Simulation summary

1. non-crystalline SiO2 with 4.1 surface OH groups per square nanometer, reaction MoF6 → MoF5* + F* at a full inhibitor layer of ethanol (bound by EtOH + OH* → C2H5O* + H2O; 3.4 per nm²), less one molecule per cell,, at a gas pressure of 10 Pa, in a 1.45 nm² simulation cell: transition-state theory on r²SCAN+rVV10 (remark: not checked against measurements; a product has no bond to the surface, and might desorb; one patch of a glass that a learned potential made; the product can fall back, so it assumes a further step that takes 1 s; the slab has a lower form; with estimated vibrations) log10 of the net rate per site in s⁻¹, ignoring competing reactions (250 °C) -6.1, log10 of the net rate per site in s⁻¹, ignoring competing reactions (400 °C) -7.7, log10 of the net rate per site in s⁻¹, ignoring competing reactions (550 °C) -8.8